Computed values

an isolated pair of neutral Rb and Te atoms, lowest electronic state found, classical scattering by the repulsive part of the potential, by centre-of-mass energy
functional: scalar-relativistic MP2
remark: not checked against measurements
diffusion cross section at 100 eV: 5.63 Å²
diffusion cross section at 300 eV: 3.42 Å²
diffusion cross section at 1000 eV: 1.86 Å²
diffusion cross section at 3000 eV: 0.974 Å²

pair of neutral Cl and Co atoms in vacuum, lowest electronic state obtained, classical binary collision, repulsive part of the potential only, energy in the centre-of-mass frame
functional: scalar-relativistic r2SCAN
remark: not checked against measurements
diffusion cross section at 100 eV: 2.92 Å²
diffusion cross section at 300 eV: 1.77 Å²
diffusion cross section at 1000 eV: 0.934 Å²
diffusion cross section at 3000 eV: 0.441 Å²

pair of neutral P and Mo atoms in vacuum, lowest electronic state obtained, classical binary collision, repulsive part of the potential only, energy in the centre-of-mass frame
functional: scalar-relativistic LDA
remark: not checked against measurements
diffusion cross section at 100 eV: 3.73 Å²
diffusion cross section at 300 eV: 2.29 Å²
diffusion cross section at 1000 eV: 1.13 Å²
diffusion cross section at 3000 eV: 0.546 Å²

pair of neutral Cr and Nb atoms in vacuum, lowest electronic state obtained, classical binary collision, repulsive part of the potential only, energy in the centre-of-mass frame
functional: scalar-relativistic LDA
remark: not checked against measurements
diffusion cross section at 100 eV: 3.47 Å²
diffusion cross section at 300 eV: 2.31 Å²
diffusion cross section at 1000 eV: 1.33 Å²
diffusion cross section at 3000 eV: 0.681 Å²

pair of neutral Ca and Ge atoms in vacuum, lowest electronic state obtained, classical binary collision, repulsive part of the potential only, energy in the centre-of-mass frame
functional: scalar-relativistic ωB97M-V
remark: not checked against measurements
diffusion cross section at 100 eV: 3.81 Å²
diffusion cross section at 300 eV: 2.22 Å²
diffusion cross section at 1000 eV: 1.09 Å²
diffusion cross section at 3000 eV: 0.545 Å²

an isolated pair of neutral C and Ne atoms, lowest electronic state found, classical scattering by the repulsive part of the potential, by centre-of-mass energy
functional: scalar-relativistic MP2
remark: not checked against measurements
diffusion cross section at 100 eV: 1.35 Å²
diffusion cross section at 300 eV: 0.719 Å²
diffusion cross section at 1000 eV: 0.288 Å²
diffusion cross section at 3000 eV: 0.0954 Å²

pair of neutral Rb and Ag atoms in vacuum, lowest electronic state obtained, classical binary collision, repulsive part of the potential only, energy in the centre-of-mass frame
functional: scalar-relativistic MP2
remark: not checked against measurements
diffusion cross section at 100 eV: 4.79 Å²
diffusion cross section at 300 eV: 3.07 Å²
diffusion cross section at 1000 eV: 1.75 Å²
diffusion cross section at 3000 eV: 0.912 Å²

an isolated pair of neutral He and Kr atoms, lowest electronic state found, classical scattering by the repulsive part of the potential, by centre-of-mass energy
functional: scalar-relativistic CCSD(T)
remark: the same calculation in r2SCAN missed its lab check on noble gases' repulsion below 80 eV; less sure, as one determinant describes the pair poorly
diffusion cross section at 100 eV: 1.64 Å²
diffusion cross section at 300 eV: 0.764 Å²
diffusion cross section at 1000 eV: 0.276 Å²
diffusion cross section at 3000 eV: 0.0969 Å²

pair of neutral Al and Te atoms in vacuum, lowest electronic state obtained, classical binary collision, repulsive part of the potential only, energy in the centre-of-mass frame
functional: scalar-relativistic CCSD(T)
remark: not checked against measurements
diffusion cross section at 100 eV: 4.00 Å²
diffusion cross section at 300 eV: 2.37 Å²

pair of neutral La and Hg atoms in vacuum, lowest electronic state obtained, classical binary collision, repulsive part of the potential only, energy in the centre-of-mass frame
functional: scalar-relativistic MP2
remark: not checked against measurements
diffusion cross section at 100 eV: 6.02 Å²
diffusion cross section at 300 eV: 3.93 Å²
diffusion cross section at 1000 eV: 2.32 Å²
diffusion cross section at 3000 eV: 1.31 Å²

pair of neutral Ga and Ag atoms in vacuum, lowest electronic state obtained, classical binary collision, repulsive part of the potential only, energy in the centre-of-mass frame
functional: scalar-relativistic Hartree-Fock
remark: not checked against measurements
diffusion cross section at 100 eV: 4.43 Å²
diffusion cross section at 300 eV: 2.83 Å²
diffusion cross section at 1000 eV: 1.52 Å²
diffusion cross section at 3000 eV: 0.814 Å²

pair of neutral Ni and Se atoms in vacuum, lowest electronic state obtained, classical binary collision, repulsive part of the potential only, energy in the centre-of-mass frame
functional: scalar-relativistic LDA
remark: not checked against measurements
diffusion cross section at 100 eV: 3.53 Å²
diffusion cross section at 300 eV: 2.29 Å²
diffusion cross section at 1000 eV: 1.27 Å²
diffusion cross section at 3000 eV: 0.644 Å²